formula, space group, system, functional, remark, energy of formation [eV per atom]
AgAuTl₂O₄ (silver gold thallium oxide), P6̄m2, -, GGA-PBEsol, -, -0.45
GeSb2Te4, -, sheet, MACE-MPA-0 (machine-learned potential), doubtful: it includes the strain energy of another functional's geometry, -0.13
BaSrCa₂N₂Cl₂, R3m, (2+2) SL, PBE+D3(BJ), doubtful: it includes the strain energy of another functional's geometry, -1.81
ZrScRu₆C₂ (zirconium scandium ruthenium carbide), P4/mmm, (2+2) SL, GGA-PBE, -, -0.34